Computed values

At the r²SCAN+rVV10 level, ordered HgAl₂Ge₀.₅Si₀.₅As₄ (space group Pm, No. 6) shows a bulk modulus K of 73 GPa.